DFT results

TiSi2 (010) (Fddd)/orthorhombic AlGaN2 (100) [wurtzite (11-20)] Schottky contact
functional: r2SCAN+rVV10 with HSE06 band edges
remark: this method failed a lab check: a barrier's change between two metals on one substrate
electron injection barrier: 1.82 eV
hole injection barrier: 2.57 eV

P4/nmm ZrSiS(001) on Pnma TlF3(010)
functional: r2SCAN+rVV10 with HSE06 band edges
remark: this method failed a lab check: a barrier's change between two metals on one substrate
electron injection barrier: -0.794 eV
hole injection barrier: 4.03 eV